Q: What does DD-r2SCANH give for C4H8N2O4 in C2/m?
A: The calculated smallest direct gap is 6.771 eV.